Simulation summary

With B3LYP-D4/C-PCM, we obtain for the intermediate in the aqueous cleavage of the Si-O bond of Si(OH)3-OTi(OH)3 (a cluster model of a silicate of Ti) by water (helped by H3PO4) (3 further explicit waters, etchant at 1 mol/L, associative path; at this point: adduct) an interatomic distance r(Si-O) for the bond to the departing group of 1.789 angstrom.
Calculations on a Ga atom (bonded to 5 O and 1 H; to 5 O without the defect; 1.90 Å from the defect) at an O vacancy with one H 2.2 Å away (charge -1; as H on metal; the missing O was bonded to 1 In, 1 Ga and 1 Zn; the metals nearest to the vacant site are In at 1.6 Å, Ga at 1.7 Å, Zn at 2.5 Å, Zn at 2.7 Å and Ga at 3.7 Å) in amorphous InGaZnO<sub>4</sub> with r2SCAN meta-GGA (remark: not checked against measurements; a learned potential made the glass; metals trap two of the electrons, and in HSE06 such forms are almost never as stable as charge +1; without the cell's charged background, about 0.2 eV higher per unit of positive charge; with the core hole its sign may differ) yield an initial-state ΔBE(Ga 1s) vs. the Ga mean in the defect-free film of 0.17 eV and a ΔE<sub>B</sub>(Ga 1s, initial state) with respect to the same site in the defect-free cell of -0.31 eV.
With HSE06 ΔSCF on r²SCAN+rVV10 geometries, we obtain for a surface Ga atom (bonded to H and 3 N; 0.1 Å above the adsorbate-free surface's top heavy atom) beside reacted GeH4 (split into GeH3 (on N) and H (on Ga)) on clean GaN(10-10) slab (coverage 1.01 per nm²) (remark: its lab check passed, but had no case like this; other products may be lower) a ΔBE(Ga 2p3/2) vs. the substrate peak of 0.37 eV.
With r2SCAN meta-GGA, we obtain for GaN (P63mc) with B on 6.25% of the Ga sites (2.7×10²¹ cm⁻³) (periodic array of neutral dopants, at the undoped r2SCAN lattice) (remark: not checked against measurements) a mean linear eigenstrain of the cell of -1.100 %, a stress-free strain along c of -1.186 %, an eigenstrain perpendicular to the c axis of -1.057 %, a solute lattice expansion coefficient (linear strain per solute number density) of -4.00 Å3 and a theoretical bandgap shift caused solely by the dopants' lattice strain of 0.226 eV.
With HSE06 hybrid DFT, we obtain for the Pd<sub>Mg</sub> defect in periclase (magnesium oxide) (charge -1, spin 1/2, about D4h symmetry, nucleus: Mg with 6 O at 2.09 to 2.13 Å, 2.95 Å from the atom with the most spin, mean of 4 alike) (remark: the isotropic part lacks core polarization) a ²⁵Mg isotropic hyperfine coupling constant of 0.52 MHz and an anisotropic ²⁵Mg hyperfine coupling constant b (A∥ = a + 2b) of -0.14 MHz.
With HSE06-D3(BJ)//r²SCAN+rVV10 with a CCSD(T) cluster correction, we obtain for the reaction O-AlBr2* + NH3 → O-AlBr(NH2)* + HBr (co-reactant's ligand exchange; following O-H* + AlBr3 → O-AlBr2* + HBr; the grafted Al is bonded to one O and one OH of the surface) on α-cristobalite SiO<sub>2</sub>(101) with a single-silanol surface concentration of 4.9 × 10¹⁴ cm⁻² (1.63 nm² cell) (remark: r2SCAN+rVV10 missed its lab check on barriers; a lower path may exist; the saddle covers only part of the step; the saddle may be that of another motion) an energy barrier relative to the adsorbed reactants of 2.17 eV and a transition state energy E<sub>TS</sub> referenced to the non-interacting reactants of 0.99 eV.
Calculations on F elimination from adsorbed NbF<sub>5</sub> to adsorbed NbF<sub>4</sub> on Si-terminated NbSi<sub>2</sub>(10-12) already carrying 13.7 F/nm² (1.53 nm² cell) with harmonic transition-state theory on rev-vdW-DF2 (remark: this method missed its lab check on clean surfaces' barriers; the surface itself rearranges; an adsorbed state may be short-lived; it may split as it lands; the layer rearranges into a higher form than its reference, and a lower one may exist; may include a further rebuilding of the surface; no saddle, and the path may rise further; may be too fast, as any rise to the separated fragments isn't counted) yield a log10 of the forward rate constant in s⁻¹ at 200 °C of -19.6, a log10 of the forward rate constant in s⁻¹ at 300 °C of -14.5 and a log10 of the forward rate constant in s⁻¹ at 400 °C of -10.9.
Calculations on an N atom (bonded to H and 2 Si, and to In of the surface) of intact adsorbed SiMe3(NHSiMe3) on clean InP(110) slab (coverage 0.68 per nm²) with r²SCAN on r²SCAN+rVV10 geometries yield a ground-state QTAIM charge of N of -1.92 e, a final-state partial charge on N from Bader analysis, including the charge of the core hole of -1.57 e and a Bader electron gain ΔN of the adsorbate in response to core ionization (overestimates the transferred charge) of 0.23.
Calculations on an O atom (bonded to 3 In; 2.93 Å from the defect) at an O vacancy (charge 0; the missing O was bonded to 2 In and 1 Zn; nearest metals In at 1.5 Å, In at 1.9 Å, Zn at 2.1 Å, Zn at 3.6 Å and In at 3.6 Å) in a-InZnO (In:Zn = 2:1) with r2SCAN meta-GGA (remark: not checked against measurements; a learned potential made the glass; includes a lasting rearrangement of the glass; with the core hole its sign may differ) yield an initial-state ΔBE(O 1s) vs. the O mean in the defect-free film of -0.34 eV and a ΔE<sub>B</sub>(O 1s, initial state) with respect to the same site in the defect-free cell of 0.06 eV.
With B2GP-PLYP-D3(BJ)//ωB97X-D3(BJ), we obtain for gaseous Fe(cod) (name: (1,5-cyclooctadiene)iron) (remark: not checked against measurements; a ground state's spin is unsure; more diffuse functions might bind the anion more) an adiabatic electron affinity (EA_a) of 0.06 eV and a vertical detachment energy (VDE) of the anion of 0.10 eV.
With rev-vdW-DF2, we obtain for SiHCl<sub>2</sub> adsorbed on Si-terminated Mo<sub>3</sub>Si(110) with 8.9 × 10¹⁴ atoms/cm² of predeposited Si (1.35 nm² cell) (remark: this method missed its lab check on clean surfaces) a reaction energy to form it from the gases HCl, SiH<sub>4</sub> and H<sub>2</sub> of -2.48 eV and a ΔE<sub>ads</sub> relative to the clean surface (positive = weaker adsorption) of 0.37 eV.
With rev-vdW-DF2, we obtain for CH3C(CH2)CH3 adsorbed on Si-terminated tetragonal WSi2(112) precovered with 7.2 N per nm² (1.24 nm² cell) (remark: the surface itself rearranges) a minimum bond length from adsorbed-species carbon to surface silicon of 1.94 angstrom and a length of the longest C-C bond within the adsorbed species of 1.56 angstrom.
With HSE06 on r²SCAN geometries, we obtain for an O atom (bonded to 2 In and 2 Zn; 2.77 Å from the defect) at interstitial H (charge -1; as a hydroxyl; nearest metals Zn at 2.3 Å, Zn at 2.5 Å, Zn at 2.7 Å, In at 2.7 Å and In at 2.7 Å) in a-InZnO (In:Zn = 1:3) (remark: such values missed their lab check; a learned potential made the glass; it may ionize in a larger cell; metals trap two of the electrons, and in HSE06 such forms are almost never as stable as charge +1; the sign means little, as η is near 1) an oxygen-17 quadrupolar coupling C_Q of 2.98 MHz.
Calculations on F on Te's site in zinc-blende CdTe (F-43m) (charge +1, C2v symmetry, local vibrational mode: the highest of 2, an asymmetric Cd-F-Cd stretch) with RPBE at r²SCAN's lattice yield a vibrational wavenumber in the harmonic approximation using a cell with 64 sites and a single k point of 280 cm-1.
With HISS, we obtain for O-on-As defect near the interface of Al<sub>2</sub>O<sub>3</sub> on an As-terminated In<sub>0.5</sub>Ga<sub>0.5</sub>As(001) substrate (7.3 Å into the In0.5Ga0.5As from interface 1, the upper As-terminated (001) face of In0.5Ga0.5As against Al2O3, at a site bonded to 2 Ga + 2 In) (remark: one site in one model; shallow levels aren't counted) a stable charge state at the VBM of In<sub>0.5</sub>Ga<sub>0.5</sub>As of 1 e and a q(E<sub>F</sub> = E<sub>CBM</sub>), In<sub>0.5</sub>Ga<sub>0.5</sub>As of -1 e.
With RPBE, we obtain for a lone Co adatom on the Pb-alloyed Cu(100) surface, with Pb in 25% of top-layer sites (remark: not checked against measurements; the adatom is metastable, as it's lower once it enters or rearranges the surface; the added element's arrangement is assumed) a minimum activation energy for surface diffusion by hopping of 0.498 eV and an E<sub>a</sub> for exchange with a surface atom of 0.217 eV.
Calculations on the N<sub>Si</sub>–C<sub>Si</sub> center in diamond cubic silicon (net spin 1 μB at charge 0 and 0 μB at charge -1) with HISS (remark: such values missed their lab check) yield an E<sub>rel</sub> (q = 0, from the q = -1 geometry) of 0.16 eV, an electron–phonon coupling strength (Huang–Rhys factor) in charge state 0, from the geometry of charge state -1 of 4.2, an effective phonon energy ħΩ in charge state 0, along the 0/-1 configuration coordinate of 38 meV, an E<sub>rel</sub> (q = -1, from the q = 0 geometry) of 0.17 eV, an electron–phonon coupling strength (Huang–Rhys factor) in charge state -1, from the geometry of charge state 0 of 4.1 and an effective phonon energy ħΩ in charge state -1, along the 0/-1 configuration coordinate of 41 meV.
With r2SCAN meta-GGA, we obtain for the 24 In atoms in amorphous In-Ga-Zn oxide (In:Ga:Zn = 2:3:1) (defect-free, quenched sample 6) (remark: not checked against measurements; a learned potential made the glass) a site-to-site standard deviation of the initial-state indium 1s core-level shift of 0.30 eV, a most negative deviation of the initial-state indium 1s binding energy from its mean of -0.52 eV and a maximum ΔE<sub>B</sub>(In 1s) (initial-state, relative to the atoms' mean) of 0.62 eV.
With r²SCAN+rVV10//rev-vdW-DF2, we obtain for the reaction MoO2I2* → MoO2I* + I* on Mo(321) precovered with 7.2 CO per nm² (1.11 nm² cell) (remark: the same calculation in rev-vdW-DF2 missed its lab check on clean surfaces' barriers; the layer rearranges into a higher form than its reference, and a lower one may exist; it may split as it lands; the saddle has no imaginary mode on a rigid slab; the surface itself rearranges; the top lies below the separated reactants or products) an E<sub>TS</sub> − E<sub>IS</sub>, with the adsorbed reactant as initial state of -0.02 eV.
Calculations on the ligand transfer F* + HI → I* + HF, which hands I to a top La atom (originally bonded to 9 F) on LaF3(0001) (1.33 nm² cell) with HSE06-D3(BJ)//r²SCAN+rVV10 (remark: not checked against measurements; other bonds change too) yield a ΔE (most strongly bound state found → separated products) of 0.59 eV.
With HISS, we obtain for the H<sub>i</sub> defect in cubic scandia (Ia-3) (net spin 1 μB at charge 0 and 0 μB at charge -1) (remark: one charge is never the lowest (negative U)) a configuration coordinate displacement ΔQ for the 0/-1 transition of 2.46 amu^½ Å and a largest atomic displacement between the 0 and -1 charge states of 0.16 angstrom.
Calculations on the reaction AlH3(N(CH3)3)* → AlH3* + N(CH3)3* on Al-terminated RuAl(100) precovered with 13.0 F per nm² (1.07 nm² cell) with optB88-vdW//rev-vdW-DF2 (remark: the same calculation in rev-vdW-DF2 missed its lab check on clean surfaces' barriers; the layer rearranges into a higher form than its reference, and a lower one may exist; an adsorbed state may be short-lived; the surface itself rearranges; only an estimate, as no saddle converged) yield an E<sub>TS</sub> − E<sub>IS</sub>, with the adsorbed reactant as initial state of 1.47 eV.
Calculations on the reaction Rh(C2H4)2(acac)* → Rh(CH3C(O)CHC(CH2)O)(C2H4)2* + H* on Rh(111) precovered with 11.4 Al per nm² (1.57 nm² cell, acac: acetylacetonate) with harmonic transition-state theory on rev-vdW-DF2 (remark: this method missed its lab check on clean surfaces' barriers; the surface itself rearranges; it may split as it lands; the layer has a lower arrangement that the search missed; the barrier may be far too high, as the path may not begin at the reactant's lowest pose; the search may have missed a lower arrangement of the layer; may be too fast, as any rise to the separated fragments isn't counted) yield a log10 of the forward rate constant in s⁻¹ at 200 °C of -6.7, a log10 of the forward rate constant in s⁻¹ at 300 °C of -3.0 and a log10 of the forward rate constant in s⁻¹ at 400 °C of -0.5.
With HSE06 hybrid DFT, we obtain for C on Al's site next to Zn on Al's site in α-Al2O3 (R-3c) (charge +2, spin 1, about C1 symmetry, nucleus: Zn with 5 O at 1.92 to 2.12 Å, part of the defect, 1.96 Å from the atom with the most spin) (remark: the sign means little, as η is near 1) a ⁶⁷Zn quadrupolar coupling constant C<sub>Q</sub> of -16.9 MHz and an EFG asymmetry parameter η of 0.90.